Computed values

Task: estimate the vdW-DF-cx result for Pd2Al3Sn [Pn-3m] (remark: doubtful: it includes the strain energy of another functional's geometry).
Answer: mixing energy relative to PdAl2 and PdSn2 in the Fm-3m structure 20.70 meV atom⁻¹

Q: What does MS2 give for PdAlSn [F-43m] (remark: doubtful: it includes the strain energy of another functional's geometry)?
A: The mixing energy relative to PdAl2 and PdSn2 in the Fm-3m structure is -12.64 meV atom⁻¹.